Calculated properties

orthorhombic AlAs<sub>4</sub>B<sub>3</sub> in No. 44; PBE+D3(BJ); ρ 3.858 g/cm3; mean NN distance 2.011 Å; unit-cell parameter a 3.514 Å; unit-cell parameter b 14.02 Å; lattice constant c 6.274 Å; average distance from the As site to its first coordination shell 2.014 Å
monoclinic ordered Ge<sub>0.125</sub>Si<sub>0.875</sub> in No. 8, under 1 GPa pressure; GFN1-xTB (tight binding) (remark: without LO-TO splitting); highest optical phonon frequency at Γ 452 cm^-1